First-principles data

We ran transition-state theory on optB88-vdW//r²SCAN+rVV10 on the reaction [C2H3O2]* + Hf(NMe2)4 → NMe2* + [C2H3O2]Hf(NMe2)3 (Hf(NMe2)4 = tetrakis(dimethylamido)hafnium) at a full inhibitor layer of acetic acid (bound by AcOH + OH* → C2H3O2* + H2O; 3.4 per nm²) on a-SiO<sub>2</sub> with a surface OH coverage of 4.1 per nm² (A = 1.45 nm², P = 10 Pa) (remark: not checked against measurements; from a constrained structure, not a true saddle; one patch of a glass that a learned potential made; the slab has a lower form; with estimated vibrations) and found that its Arrhenius parameter E<sub>a</sub> for the rate constant from the adsorbed state at 250 °C is 0.21 eV, its log10 of the forward rate constant from the adsorbed state (s⁻¹) at 250 °C is 11.1, its decadic logarithm of the reverse reaction rate constant, k in s⁻¹, at 250 °C is 3.8 and its log10 of the reaction probability at 250 °C is -0.3.